## Hg<sub>2</sub>Sn<sub>2</sub>S<sub>3</sub>Te in P4mm
TPSS results
formation energy: -0.22 eV per atom